Crystal	Space group	Case	Functional	DOS near EF (about ±0.4 eV) [states/eV per atom]
RuAl12	Im-3, no. 204	neutral C at an interstitial site, 26 atoms/cell	HISS	0.247
Hf3PtS4Te4	P2/m, no. 10	neutral S self-interstitial, 24 atoms/cell	HSE12	0.158